Computed values

1. KCrSbAsS₇ in P1, triclinic: PBEsol average distance from Sb to its 4 nearest neighbors 2.408 Å
2. In₅GaPSb₅ in Cm, monoclinic: PBE average distance from Sb to its 4 nearest neighbors 2.835 Å
3. GaAl₃As₂SbP in Pm, monoclinic: PBEsol average distance from Sb to its 4 nearest neighbors 2.586 Å, average distance from P to its 4 nearest neighbors 2.416 Å
4. In₆As₄SbP in Cm, monoclinic: PBE average distance from Sb to its 4 nearest neighbors 2.824 Å, average distance from P to its 4 nearest neighbors 2.615 Å
5. GaAl5Sb5As in Pm: PBEsol average distance from Sb to its 4 nearest neighbors 2.657 Å, average distance from As to its 4 nearest neighbors 2.525 Å
6. Ga2AlSbAs2 in Cm: PBEsol average distance from Sb to its 4 nearest neighbors 2.601 Å, average distance from As to its 4 nearest neighbors 2.484 Å
7. In₄Ga₂Al₂Sb₃As₅ in Cm, monoclinic: PBE average distance from Sb to its 4 nearest neighbors 2.744 Å, average distance from As to its 4 nearest neighbors 2.613 Å
8. Ga₂Al₃As₂SbP₂ in Cm, monoclinic: PBE average distance from Sb to its 4 nearest neighbors 2.638 Å, average distance from P to its 4 nearest neighbors 2.413 Å